First-principles data

La2Si4CN6 (Pnma); r2SCAN+rVV10; density: 5.04 g/cm³; energy above competing phases: -14 meV/atom; cohesive energy: 6.36 eV/atom
NiAl2O4 (Imma); r2SCAN+U; density: 4.43 g/cm³; energy above competing phases: 60 meV/atom [experimental value: NiAl2O4 (cubic, Fd-3m): density = 4.45 g/cm³ (theoretical density)]
bismuth cobaltite (BiCoO3) (Cc); r2SCAN+U; density: 8.61 g/cm³; energy above competing phases: 90 meV/atom
Y-In-Al compound YInAl2 (P4/mmm); PBE; density: 5.04 g/cm³; energy above competing phases: 57 meV/atom; cohesive energy: 3.72 eV/atom; states at Fermi level: 0.41 per eV per atom
Ba-Hg-Sn compound Ba4HgSn6 (P-6m2); r2SCAN+rVV10; density: 6.13 g/cm³; energy above competing phases: 42 meV/atom; cohesive energy: 3.47 eV/atom; states at Fermi level: 0.39 per eV per atom
iodyl fluoride (IO2F) (C2); r2SCAN; density: 4.49 g/cm³; energy above competing phases: 103 meV/atom; cohesive energy: 2.53 eV/atom
cubic thulium dihydride; r2SCAN; density: 8.78 g/cm³; states at Fermi level: 0.19 per eV per atom [experimental value: density = 8.61 g/cm³ (fluorite)]
Rb2Hg3Se4 (C222); r2SCAN+rVV10; density: 6.68 g/cm³; energy above competing phases: 80 meV/atom; cohesive energy: 2.27 eV/atom